Simulation summary

Task: estimate the r²SCAN result for a gold–bismuth defect pair (Au_Si–Bi_Si) in silicon (total magnetic moment 0 μB for q = 0 and 1 μB for q = -1) (remark: the spin is unsure; this method missed its lab check).
Answer: transition level above valence band (0/-1) 0.53 eV and transition level below conduction band (0/-1) 0.25 eV

Q: What does r²SCAN give for substitutional antimony on the zirconium site (Sb_Zr) in monoclinic zirconium oxide (P2_1/c, No. 14) (total magnetic moment 0 μB for q = +1 and 1 μB for q = 0) (remark: one charge is never the lowest (negative U))?
A: The mass-weighted displacement ΔQ between the charge states (+1/0) is 2.28 amu^½ Å and the largest displacement of an atom between the charge states (+1/0) is 0.26 Å.

Task: estimate the binary-encounter-Bethe (BEB) theory on G0W0 levels//ωB97X-D3(BJ) result for gaseous GaS (name: gallium monosulfide) (remark: not checked against measurements).
Answer: total electron-impact ionization cross section at 10 eV 0.218 Å², total electron-impact ionization cross section at 12 eV 1.19 Å², total electron-impact ionization cross section at 15 eV 2.65 Å², total electron-impact ionization cross section at 20 eV 4.49 Å², total electron-impact ionization cross section at 30 eV 6.54 Å² and total electron-impact ionization cross section at 50 eV 7.75 Å²

Q: What does harmonic transition-state theory on rev-vdW-DF2 give for the reaction CH3CNCH3* → CH3N* + CH3C* on Al-terminated NiAl(100) (remark: this method missed its lab check on barriers)?
A: The log10 of the forward rate constant in s⁻¹ (200 °C) is 4.6, the log10 of the forward rate constant in s⁻¹ (300 °C) is 6.2, the log10 of the forward rate constant in s⁻¹ (400 °C) is 7.4 and the log10 of the backward rate constant in s⁻¹ (300 °C, per site at unit coverages) is 4.8.

Q: What does PBEsol on HSE06 geometries give for substitutional sulfur on the carbon site next to substitutional vanadium on the silicon site in 4H-silicon carbide (P6_3mc, No. 186) (4H polytype, charge +1, spin 1, on the quasi-cubic site of C and the quasi-cubic site of Si, about C3v symmetry, nucleus: V with 4 C at 1.98 to 2.48 Å and 1 S at 2.31 Å, part of the defect and with the most spin)?
A: The net spin on the atom (in its Voronoi cell) is 1.557 electrons.

Q: What does transition-state theory on HSE06-D3(BJ)//r²SCAN+rVV10 give for the etch step CF3I(g) → CF3 (on 1 O) + I (on 1 Al), with the surface's O-Al and O-Al formed (CF3I breaking its C-I bond) on Al2O3(0001) (α phase, clean surface) (in-plane cell area of 1.37 nm²) (remark: not checked against measurements; the saddle may be that of another motion)?
A: The log10 of the rate of crossing the barrier in s⁻¹ (from the gas at 1 Torr, per free site, 25 °C) is -23.0, the log10 of the rate of crossing the barrier in s⁻¹ (from the gas at 1 Torr, per free site, 250 °C) is -12.5, the log10 of the rate of crossing the barrier in s⁻¹ (from the gas at 1 Torr, per free site, 600 °C) is -6.7, the log10 of the rate constant of crossing the barrier in s⁻¹ (from the adsorbed state, 25 °C) is -22.9, the log10 of the rate constant of crossing the barrier in s⁻¹ (from the adsorbed state, 250 °C) is -7.6 and the log10 of the rate constant of crossing the barrier in s⁻¹ (from the adsorbed state, 600 °C) is 0.5.

Q: What does PBEsol on HSE06 geometries give for a sulfur–zirconium defect pair (S_O–Zr_Hf) in baddeleyite-type hafnium dioxide (charge +1, spin 1/2, on the O site with 3 Hf at a mean 2.08 Å, about C1 symmetry, nucleus: Hf with 6 O at 2.05 to 2.25 Å and 1 S at 2.43 Å, 2.43 Å from the atom with the most spin) (remark: this charge is never the stable one; the isotropic part lacks core polarization)?
A: The isotropic ¹⁷⁷Hf hyperfine coupling a is 10.0 MHz and the axial ¹⁷⁷Hf hyperfine coupling b (A∥ = a + 2b) is 3.30 MHz.

Q: What does DD-r²SCAN give for a scandium–vacancy defect pair (Sc_Al–v_N) in aluminum nitride (energetically preferred configuration in each charge state) (remark: not checked against measurements)?
A: The transition level above valence band (0/-1) is 4.74 eV, the pressure coefficient of the transition level's height above the valence band (0/-1) is 9 meV/GPa and the pressure coefficient of the transition level's depth below the conduction band (0/-1) is 35 meV/GPa.